DFT results

[r2SCAN meta-GGA] bcc Mo Σ5 (210)[001] symmetrical tilt grain boundary with Si impurity, most stable site, one solute atom per 0.89 nm²: shortest Si-Mo distance from the solute = 2.48 Å, Bader charge of the Si solute = -0.65 e, Voronoi volume of the Si solute = 13.2 Å³